First-principles data

GaSe-type Ga$_{2}$SSe bilayer in AbbA BccB stacking with the layers facing each other through their S planes, each layer S-Ga-Ga-Se from the interface outward, sites lettered from the bottom, anions in capitals by optB86b-vdW (remark: not checked against measurements; sensitive to the choice of valence shells) -> interlayer separation measured between the facing planes of atoms 3.090 Å
polar α-In$_{2}$Se$_{3}$-type monolayer Ga$_{2}$S$_{3}$ carrying a GaSe-type AlS monolayer on top, 1×1 on 1×1 cells, the polar layer strained to fit, the polar layer's dipole away from GaSe-type AlS, which lies on its sixfold side by optB86b-vdW (remark: not checked against measurements) -> interlayer separation measured between the facing planes of atoms 3.130 Å, electrostatic potential jump across the slab, top minus bottom vacuum -1.395 V
an antiparallel bilayer of CdI2-type CaBr2 in AbC AcB stacking, sites lettered from the bottom, anions in capitals by rev-vdW-DF2 (remark: not checked against measurements; sensitive to the choice of valence shells) -> interlayer separation measured between the facing planes of atoms 3.151 Å
bilayer of PtSSe (Se-Pt-S from the bottom) on H-MoTe2 in AbA BcA stacking, sites lettered from the bottom, anions in capitals, strained to a common lattice by rev-vdW-DF2 (remark: not checked against measurements; sensitive to the choice of valence shells) -> interlayer separation measured between the facing planes of atoms 3.182 Å
a bilayer of PtSSe (S-Pt-Se from the bottom) on PtSSe (Se-Pt-S from the bottom) in AcB CaB stacking, sites lettered from the bottom, anions in capitals by optB86b-vdW (remark: not checked against measurements; sensitive to the choice of valence shells) -> interlayer separation measured between the facing planes of atoms 2.703 Å
bilayer of α-In2Se3-type In2Te3 (fourfold side down) on α-In2Se3-type In2Te3 (fourfold side up) in AcBbA BaAcB stacking, sites lettered from the bottom, anions in capitals by DFT (LDA) (remark: not checked against measurements) -> interlayer separation measured between the facing planes of atoms 3.164 Å, wavenumber of the rigid-layer shear mode 10.8 cm^-1, interlayer breathing mode of rigid layers 20.2 cm^-1
antiparallel AbbA BaaB stacking of bilayer GaSe-prototype InTe, sites lettered from the bottom, anions in capitals by r2SCAN+rVV10 -> interlayer separation measured between the facing planes of atoms 3.428 Å, wavenumber of the rigid-layer shear mode 10.9 cm^-1, interlayer breathing mode of rigid layers 20.1 cm^-1
antiparallel bilayer MgCl$_{2}$ with AbC AcB stacking, sites lettered from the bottom, anions in capitals by optB86b-vdW (remark: not checked against measurements) -> interlayer separation measured between the facing planes of atoms 3.088 Å, potential step (top vacuum minus bottom vacuum) -8.9 mV, wavenumber of the rigid-layer shear mode 20.2 cm^-1, interlayer breathing mode of rigid layers 44.1 cm^-1, ΔV (electrostatic potential averaged over atomic sites, top layer − bottom layer) -9.0 mV
pair of In$_{2}$S$_{3}$ monolayers isostructural with α-In$_{2}$Se$_{3}$ and stacked fourfold side to fourfold side as AcBbA (lower) and BcCaB (upper), under a vertical pressure of 4 GPa, sites lettered from the bottom, anions in capitals by r2SCAN+rVV10 (remark: not checked against measurements; a layer's own planes slip at some shifts, so it may keep its form only by symmetry) -> interlayer separation measured between the facing planes of atoms 2.597 Å, potential step (top vacuum minus bottom vacuum) 36.1 mV, wavenumber of the rigid-layer shear mode 25.7 cm^-1, interlayer breathing mode of rigid layers 44.4 cm^-1, ΔV (electrostatic potential averaged over atomic sites, top layer − bottom layer) 37.6 mV, sheet density of electrons donated by the lower layer to the upper layer -0.11 ×10¹² cm⁻²
bilayer of GaSe-type GaInS2 (S-In-Ga-S from the bottom) on ZrS2 in AbC AccA stacking, sites lettered from the bottom, anions in capitals, strained to a common lattice by DFT (LDA) (remark: not checked against measurements) -> interlayer separation measured between the facing planes of atoms 2.828 Å, potential step (top vacuum minus bottom vacuum) 422.0 mV, wavenumber of the rigid-layer shear mode 18.0 cm^-1, interlayer breathing mode of rigid layers 37.6 cm^-1
bilayer of WSiGeN4 (N-Si-N-W-N-Ge-N from the bottom) on WSiGeN4 (N-Ge-N-W-N-Si-N from the bottom) in AbBcBbA BcCaCcB stacking, sites lettered from the bottom, anions in capitals by r2SCAN+rVV10 (remark: not checked against measurements) -> interlayer separation measured between the facing planes of atoms 2.998 Å, potential step (top vacuum minus bottom vacuum) 157.6 mV, wavenumber of the rigid-layer shear mode 15.2 cm^-1, interlayer breathing mode of rigid layers 26.3 cm^-1, ΔV (electrostatic potential averaged over atomic sites, top layer − bottom layer) 153.5 mV, sheet density of electrons donated by the lower layer to the upper layer -3.21 ×10¹² cm⁻²
bilayer of GaSe-type Ga2SSe (S-Ga-Ga-Se from the bottom) on PtSe2 in AbC AbbA stacking, sites lettered from the bottom, anions in capitals, strained to a common lattice by optB86b-vdW (remark: not checked against measurements; sensitive to the choice of valence shells) -> interlayer separation measured between the facing planes of atoms 2.963 Å